1. (101)-oriented AgLi$_2$AsS$_4$ surface in I-4, #82: r2SCAN+rVV10 surface energy 0.45 J/m²
2. Ca2Al6O11 in Pnnm, (100) surface: r2SCAN surface energy 1.53 J/m²
3. Pb2PdSn3O12 in Cmmm, (010) surface: r2SCAN+rVV10 surface energy 1.26 J/m²
4. (001)-oriented Ca$_2$BCN surface in Cmcm, #63: r2SCAN surface energy 0.81 J/m²
5. (111)-oriented Cd$_4$Ba$_4$Ge$_{19}$ surface in I-43m, #217: r2SCAN (remark: may be polar) surface energy 0.69 J/m²
6. Sb2O(SO4)(TeO3) in P-1, (10-1) surface: r2SCAN surface energy 0.43 J/m²
7. CuNd₃SiS₇(112̄1) surface in P6₃, #173: r2SCAN surface energy 0.80 J/m²
8. thorium diboride (ThB$_2$) in P6/mmm, #191, (11-22) surface: r2SCAN surface energy 1.88 J/m²
9. Al8As6S3 in Cmc21, (100) surface: r2SCAN+rVV10 surface energy 0.85 J/m²
10. (10-12)-oriented Ti$_9$S$_{28}$ surface in P321, #150: r2SCAN+rVV10 surface energy 0.18 J/m²
11. (100)-oriented Ga$_2$PtIrMg$_3$Li surface in P-4m2, #115: r2SCAN+rVV10 surface energy 1.25 J/m²
12. (101)-oriented ZnTb$_2$S$_4$ surface in Pnma, #62: r2SCAN surface energy 0.68 J/m²
13. Cd(OH)2 in Cm, (11-1) surface: r2SCAN surface energy 0.62 J/m²
14. thallium(I) metaphosphate (TlPO$_3$) in P-42$_1$c, #114, (102) surface: r2SCAN (remark: perhaps lowered by a distortion) surface energy 0.25 J/m²
15. (112)-oriented Cu$_2$LuO$_4$ surface in I4$_1$/a, #88: r2SCAN+U+rVV10 (remark: may be polar) surface energy 1.97 J/m²
16. (11-22)-oriented ZnCdLiTe$_3$ surface in P-3m1, #164: r2SCAN+rVV10 surface energy 0.27 J/m²